HfF4(-111), reaction Hf(acac)* + F* + Hacac(g) → Hf(acac)2* + HF(g) at a top Hf atom (originally bonded to 6 F), 1.78 nm² cell | HSE06-D3(BJ)//r2SCAN+rVV10 (remark: not checked against measurements) | reaction energy for uptake of the ligand: -0.50 eV
fluorinated (-111) facet of m-HfO2 carrying 18.3 F per square nanometre, reaction Hf* + F* + Hacac(g) → Hf(acac)* + HF(g) at a top Hf atom (originally bonded to 6 F; already out on the surface, 6.3 Å from its lattice site), for a reconstructed variant of the surface, lateral cell area 1.31 nm² | rev-vdW-DF2//r2SCAN+rVV10 (remark: not checked against measurements; the surface has many rebuilt forms, and lower ones may exist; the surface is metastable, as it has a lower form) | reaction energy for uptake of the ligand: -0.75 eV